Computed values

Compound	Symmetry	Functional	Volume [A^3/atom]
La<sub>4</sub>CSeS<sub>2</sub>	P2/m	MS-PBEl	25.4